First-principles data

- B₄Co₃Fe (Pm): PBEsol largest atomic moment 0.81 μB, magnetisation 0.17 T, size of the spin polarisation at Fermi level 55 %, lead of parallel spins over the best other order 8 meV per magnetic atom
- pyrochlore erbium stannate: HSE06 density 8.26 g/cm³, energy above competing phases -41 meV/atom
- Ba₂Sb₂Zn (Ibam): HSE06 computed least direct gap 0.99 eV, computed band gap with spin-orbit coupling 0.57 eV
- Ba₃Sn₂ (R3̄): r²SCAN+rVV10 formation energy -0.7 eV/atom
- YTiGe (I4/mmm): r²SCAN+rVV10 computed band gap 0.0 eV
- Ag₂CdS₂SiTe₂ (C2): G₀W₀@r²SCAN computed band gap by G0W0 1.75 eV
- Ca₅Ge₈Ni₁₇ (Amm2): HSE06 computed band gap 0.0 eV
- Sn3SbSe6 (P21/m): r²SCAN+rVV10 density 5.79 g/cm³, energy above competing phases 32 meV/atom, cohesive energy 3.32 eV/atom, states at Fermi level 0.29 per eV per atom
- AlO₃Ta (C2/m): HSE06 computed least direct gap 1.46 eV, computed band gap with spin-orbit coupling 1.01 eV, density 4.88 g/cm³, energy above competing phases 615 meV/atom
- As₂₄Co₂₃PdRh₂₄ (Pm): r2SCAN volume 13 Å³/atom
- Ag₂GeHgS₄ (Pna2₁): r2SCAN shear modulus 15 GPa, Young's modulus 42 GPa
- Co5B2P (I4/mcm): r²SCAN+rVV10 density 7.97 g/cm³, energy above competing phases 58 meV/atom, cohesive energy 5.41 eV/atom, states at Fermi level 0.52 per eV per atom
- CaGd₄O₇ (P1̄): r2SCAN (remark: the magnetic order is undecided) largest atomic moment 6.86 μB, magnetisation 0.23 T, lead of parallel spins over the best other order -4 meV per magnetic atom
- P₄Sr₃ (Fdd2), (010) surface plane: r2SCAN surface energy 0.6 J/m2
- Pt3Ga (P4/mbm): r2SCAN density 18.17 g/cm³, energy above competing phases -39 meV/atom, cohesive energy 5.43 eV/atom, states at Fermi level 0.54 per eV per atom
- HfCuGa (P63/mmc): r2SCAN density 10.81 g/cm³, energy above competing phases 44 meV/atom, cohesive energy 4.79 eV/atom, states at Fermi level 0.63 per eV per atom
- ordered W₀.₇₅Mo₀.₂₅Se₂ (P6̄m2): r²SCAN+rVV10 density 8.57 g/cm³, energy above competing phases 1 meV/atom, cohesive energy 5.05 eV/atom
- GaGeO3 (P-31m), neutral O vacancy, O-rich: r2SCAN formation energy 4.3 eV
- spinel magnesium indium sulfide: G₀W₀@r²SCAN, before the exciton computed band gap by G0W0, before the exciton 3.12 eV
- BiCr₈F₄₈Mo₇ (R3̄): r²SCAN+U bulk modulus 31 GPa
- Bi₄Pt₃S₂ (P31m): r²SCAN+rVV10 bulk modulus 55 GPa
- Ag4CdSi2S7 (Cc): r2SCAN bulk modulus 52 GPa
- MgIn2O4 (P4122), (001) surface, against: GaN: r2SCAN (remark: about 0.4 eV more on a face of like energy) semilocal ionisation energy 6.44 eV, semilocal electron affinity 4.34 eV
- Cs₂F₅Ga (P4/mmm): G₀W₀@r²SCAN computed excess of the least direct gap over the band gap by G0W0, before the exciton 0.19 eV
- ordered K₁.₅Na₀.₅Se (Ibam): r²SCAN+rVV10 bulk modulus 15 GPa
- Ba₂MnO₄ (I4/mmm): r2SCAN magnetic moment 0.0 μB/atom
- wurtzite-derived MoN₄Zn₃, (010) surface plane: r²SCAN+rVV10 semilocal electron affinity 3.27 eV, semilocal ionisation energy 5.73 eV
- NbSe₅ (C2/m), (201̄) surface plane: rev-vdW-DF2 surface energy 0.3 J/m2
- Al₃NO₃ (R3̄m), (101̄0) surface plane: r2SCAN ionization potential 6.3 eV
- Dy₂InSi₂ (Pbam): r2SCAN bulk modulus 80 GPa
- Ag₁₆Ge₈Hg₇PdS₃₂ (P1): r²SCANh computed band gap 1.0 eV
- rock-salt VC (Fm-3m), (100) surface: the study of adsorption in HSE06+D4 (starting from r²SCAN's structures) adsorption energy of O by HSE06+D4 0.58 eV